Calculated properties

Compound & Case & Theory & Remark & Result \\
\hline
clean Si(100)-p(2×2) with buckled dimers & surface Si atom (bonded to 3 Si, and to I of the adsorbate; 0.5 Å below the adsorbate-free surface's top heavy atom) beside intact adsorbed SiI4, areal coverage of 0.85 per square nanometer & r2SCAN on r2SCAN+rVV10 geometries & at best metastable, as a reacted form is lower & Bader charge of Si (ground state) -0.19 e; Bader charge of Si (with the core hole, counting its charge) -0.95 e \\
dried amorphous SiO₂ surface with strained, exposed Si and a free OH density of 1.4 nm⁻² & Si atom (in C4H12NSi; bonded to 2 H and N, and to O of the surface) of reacted SiH2(NEt2)2 (split into C4H12NSi (on O) and C4H10N (on Si)), areal coverage of 0.69 per square nanometer & r2SCAN on r2SCAN+rVV10 geometries & one small patch, and a learned potential made the glass; the surface is metastable, as it has a lower form; other products may be lower & Bader charge of Si (ground state) 2.90 e; Bader charge of Si (with the core hole, counting its charge) 2.50 e; adsorbate's gain of Bader electrons with the core hole (which overstates the charge transfer) 0.23 \\
β-Si₃N₄ & complex of the hydrogen interstitial and a carbon dopant on a nitrogen site, charge state 0, at the N site coordinated by 3 Si at 1.73–1.74 Å & DFT (r2SCAN) & - & Bader charge of Si (one atom 1.9 Å from the defect's centre) 3.03 e; Bader charge of Si (mean over 2 atoms 2.0 Å from the defect's centre) 3.02 e; Bader charge of N (mean over 2 atoms 2.6 Å from the defect's centre) -2.31 e; Bader charge of N (mean over 2 atoms 2.7 Å from the defect's centre) -2.31 e; Bader charge of Si (one atom 2.9 Å from the defect's centre) 3.08 e; Bader charge of N (mean over 2 atoms 3.0 Å from the defect's centre) -2.32 e \\
uncovered (111) face of CoSi₂ with a terminal silicon–cobalt–silicon trilayer & Si atom (bonded to 2 Cl, and to Co and Si of the surface) of intact adsorbed SiCl2, areal coverage of 0.91 per square nanometer & r2SCAN on r2SCAN+rVV10 geometries & - & Bader charge of Si (ground state) 1.57 e; Bader charge of Si (with the core hole, counting its charge) 0.69 e; adsorbate's gain of Bader electrons with the core hole (which overstates the charge transfer) 1.41 \\